## diamond cubic Si, (Fᵢ + Au_Si) complex, defect charge +2, Cs symmetry, near-C3v geometry
r2SCAN meta-GGA results
F-Si bond distance at the defect in the 64-site cell with one k-point: 1.622 Å
net integrated spin magnetization: 0 Bohr magnetons

## 4H-SiC, (Si_C + F_C) complex, 4H polytype, +3 charge state, C1 symmetry
HSE06 at r2SCAN's lattice results
remark: the structure may be metastable in r2SCAN
d_min(F–Si) at the defect: 1.807 Å

## HfSiO4 (space group I41/amd), F on O's site next to a vacancy of O, charge +1, C1 symmetry
PBEsol at r2SCAN's lattice results
F–Si bond length at the defect: 1.812 Å

## alpha-quartz SiO2 (space group P3221), F on O's site next to a vacancy of Si, charge +1, C1 symmetry
r2SCAN meta-GGA results
remark: further local modes may be missing
F-Si bond distance at the defect in the 72-site cell with one k-point: 1.570 Å
O–O bond length at the defect (72-site supercell, single k-point): 1.460 Å
net integrated spin magnetization: 0 Bohr magnetons

## bare NiSi(010), in the setting Pnma, whose b is the shortest axis, F atom (bonded to Si of the surface) of reacted HF (split into F (on Si) and H (on Si)), coverage 0.89 per nm²
r2SCAN+rVV10 results
remark: the thin slab distorts; the surface is metastable, as it has a lower form; other products may be lower
F–Si bond length to the surface: 1.61 Å
z − z(top heavy atom of the adsorbate-free surface): 1.6 Å

## Si-terminated bare CoSi₂(111) surface (outermost trilayer Si-Co-Si), F atom (bonded to Si of the surface) of reacted CF (split into C (on Si) and F (on Si)), areal coverage of 0.91 per square nanometer
r2SCAN+rVV10 results
remark: other products may be lower
F–Si bond length to the surface: 1.60 Å
z − z(top heavy atom of the adsorbate-free surface): 1.9 Å